Calculated properties

compound  case  method  remark  Fermi-referenced Ru 3d5/2 XPS binding energy calibrated to a single measured peak [eV]  ΔBE(Ru 3d5/2) vs. the substrate peak [eV]
(0001) surface of ruthenium with every fcc hollow occupied by one hydrogen atom  surface Ru atom (bonded to 2 H and 9 Ru; level with the adsorbate-free surface's top heavy atom; one of 3 alike) beside reacted CF3 (turned into CHF3 (with H from the slab, with no bond to the surface)), coverage 0.99 per nm²  PBEsol ΔSCF on r²SCAN+rVV10 geometries  its lab check passed, but had no case like this; other products may be lower  279.75  -0.25